Computed values

Formula & Case & Theory & Remark & Result \\
\hline
bare Mo(110) & surface Mo atom (bonded to 10 Mo, and to Si of the adsorbate; 0.1 Å above the adsorbate-free surface's top heavy atom; one of 3 alike) beside intact adsorbed SiH2, coverage 0.89 per nm² & PBEsol ΔSCF on r2SCAN+rVV10 geometries & its lab check passed, but had no case like this; at best metastable, as a reacted form is lower & core-level Mo 3d5/2 binding energy (from the Fermi level, calibrated to one measured line) 227.73 eV; core-level Mo 3d5/2 binding-energy shift (relative to the substrate's own line) -0.17 eV \\
Mo(110)/a-Al2O3/Mo(110) stack with 6.2 extra O atoms per nm² & Mo atom (bonded to 1 O at 2.07 Å and 8 Mo at 2.58 to 3.23 Å; 2.5 Å from the defect's centre; in the electrode's outer plane) at an O vacancy (1.2 Å outside the electrode's outer plane) in a stack & LAK ΔSCF on r2SCAN geometries & atoms' shifts narrowly missed their lab check; one small model of the interface; the stack has a lower, rebuilt form & core-level Mo 3d5/2 binding energy (from the Fermi level, calibrated to one measured line) 228.05 eV; core-level Mo 3d binding-energy shift (relative to the mean line inside the electrode without the defect) -0.06 eV \\
clean wurtzite ZnO(10-10) & Mo atom (bonded to 6 F, and to O of the surface) of intact adsorbed MoF6, surface coverage 0.75 nm⁻² & PBEsol ΔSCF on r2SCAN+rVV10 geometries & its lab check passed, but had no case like this; its calibration, in a metal, may not carry over; at best metastable, as a reacted form is lower; a bond of the surface opens; less sure, as electrons probably drifted into a level that the hole pulls down; functionals disagree widely; less sure for a transition metal in a compound & core-level Mo 3d5/2 binding energy (from the vacuum level of the adsorbate-free surface, calibrated to one measured line) 238.41 eV \\